crystal; symmetry; system; method; result
Mg₃BN₃; P4/mmm, no. 123; (110) facet, 6.5 Å thick film; DFT-PBEsol; valence band maximum below the vacuum level 3.91 eV
Sc4Bi4TeSe3; I4mm; -; PET-MAD-S 1.6 (machine-learned potential); atomic volume 25.6 Å^3/atom
RhSn2; I4/mcm; Ge substituting for Sn, 1 in 16; optB88-vdW; mean density of states in a window of roughly ±0.4 eV centred on EF 0.392 states/eV per atom
Y₆UO₁₂; R-3, no. 148; -; DFT-HSE06; "calculated widest band gap in the vicinity of the Fermi level 3.772 eV; calculated occupied-unoccupied gap 3.772 eV"